DFT results

[r2SCAN meta-GGA] Rh [No. 225], H_i diffusion, highest saddle point along the three-dimensional migration path, H with 3 Rh in its first coordination shell: vibrational energy ħω of H in the fixed host (lower of two modes across the path) = 198 meV, vibrational energy ħω of H in the fixed host (higher of two modes across the path) = 198 meV
[harmonic transition-state theory on r2SCAN+rVV10//rev-vdW-DF2] the reaction Si(CH3)3(N(CH3)2)* → Si(CH3)3* + N(CH3)2* on W(110) (remark: the same calculation in rev-vdW-DF2 missed its lab check on barriers; only an estimate, as no saddle converged): log10 of the forward rate constant in s⁻¹ (200 °C) = 7.5, log10 of the forward rate constant in s⁻¹ (300 °C) = 8.3, log10 of the forward rate constant in s⁻¹ (400 °C) = 8.9, log10 of the backward rate constant in s⁻¹ (300 °C, per site at unit coverages) = -3.3, log10 of the reaction probability per collision from the gas (300 °C) = 0.0